Calculated properties

Pt in Fm-3m by LDA → density of states within about 0.2 eV of the Fermi level 1.780 states/eV per atom, mean Fermi velocity 4.411 10⁵ m/s